Ti3AlC (space group R-3m), Sn substituting for Al, 1 in 7 | DFT (PBEsol) | N(E) within ~0.4 eV of EF 0.709 states/eV per atom
orthorhombic AlCaIr₂Nb (space group F222, #22) | MACE-MPA-0 (machine-learned potential) | average volume per atom 19.5 Å3/atom
scheelite-type O₄SrW(101), 14.8 Å film | r2SCAN meta-GGA | electron affinity 1.01 eV
monoclinic GeN₂Sr (space group P2₁/c, #14) | HSE06 hybrid DFT (remark: doubtful) | E_f -0.56 eV/atom